DFT results

| crystal | system | method | remark | E_VBM − E_vac for the upper half of the slab [eV] | CBM of the slab's upper half vs. vacuum [eV] |
|---|---|---|---|---|---|
| monolayer F-terminated Si(111) (one F per top Si atom) after uptake of a further 10.4 F atoms per nm² | 1.15 nm² cell | HSE06//r²SCAN+rVV10 | a rebuilt layer, which a real surface needn't reach; r2SCAN+rVV10 missed its lab check on level shifts | -7.10 | -5.35 |
| Ge(111), with one H on each top Ge atom, after adsorbing 0.8 HF per nm² | 1.25 nm² cell | HSE06//r²SCAN+rVV10 | a rebuilt layer, which a real surface needn't reach; r2SCAN+rVV10 missed its lab check on level shifts | -5.24 | -4.04 |
| 4H-SiC(000-1), with one H on each top C atom, after replacing 6.1 H per nm² by I | 0.98 nm² cell | HSE06//r²SCAN+rVV10 | on the hexagonally stacked one of this polytype's two terraces; r2SCAN+rVV10 missed its lab check on level shifts | -5.11 | -2.47 |
| a rearranged form of fluorinated hexagonal La2O3(0001), with F | 1.20 nm² cell | r²SCAN+rVV10 | - | -6.32 | -1.07 |